Calculated properties

compound, case, functional, remark, result
amorphous As2Se3, "one CO2 molecule, at one cell's bottleneck, centred 2.23 Å from the nearest atom of the undisturbed glass, closest contact C to As 2.92 Å, at the transition state", r2SCAN+rVV10, a learned potential made the glass; a lower path may be missing, net charge of the molecule from Bader analysis -0.11 e; maximum intramolecular bond distance 1.172 Å; greatest distance moved by any atom of the glass 1.54 Å; strain energy stored in the glass 0.93 eV
Y2O3 in non-crystalline form, "one triplet O2 molecule, TS at the bottleneck of a single cell, center 1.78 Å from the nearest atom of the guest-free glass, closest contact d(O···O) = 2.12 Å", r2SCAN+rVV10, "a learned potential made the glass; bonds of the glass change; the search can miss sites where the gas takes an electron or reacts; for the intact gas, which may also react with the glass; the gas reacts beyond the saddle; the gas is partly an ion, which semilocal DFT favours; some of the gas's spin passes to the glass; a lower path may be missing; the top is approximate, as no saddle converged", net charge of the molecule from Bader analysis -0.95 e; spin moment on the molecule normalized to the free-molecule value 0.47; guest molecule bond length 1.380 Å; greatest distance moved by any atom of the glass 1.22 Å; strain energy stored in the glass 2.63 eV
GeSe2 in non-crystalline form, "one NH3 molecule, single-cell bottleneck, center-to-nearest-atom distance 2 Å in the pristine glass, closest approach 2.40 Å between H and Se, evaluated at the transition state", r2SCAN+rVV10, "a learned potential made the glass; a lower path may be missing; the top is approximate, as no saddle converged", net charge of the molecule from Bader analysis 0.04 e; maximum intramolecular bond distance 1.025 Å; greatest distance moved by any atom of the glass 1.33 Å; strain energy stored in the glass 0.81 eV
amorphous HfAl2O5, "one triplet O2 molecule, at one cell's lowest site, centred 2.19 Å from the nearest atom of the undisturbed glass, closest contact O to O 2.51 Å, at rest", r2SCAN+rVV10, a learned potential made the glass; the search can miss sites where the gas takes an electron or reacts, net charge of the molecule from Bader analysis -0.12 e; spin moment on the molecule normalized to the free-molecule value 0.95; guest molecule bond length 1.225 Å; greatest distance moved by any atom of the glass 0.36 Å; strain energy stored in the glass 0.28 eV
GeO2 in non-crystalline form, "one N2 molecule, at one cell's bottleneck, in a ring of 8 Ge and 8 O atoms, centred 1.38 Å from the nearest atom of the undisturbed glass, closest contact N to O 2.63 Å, at the transition state", r2SCAN+rVV10, a learned potential made the glass; bonds of the glass change, net charge of the molecule from Bader analysis -0.02 e; guest molecule bond length 1.112 Å; greatest distance moved by any atom of the glass 1.42 Å; strain energy stored in the glass 1.02 eV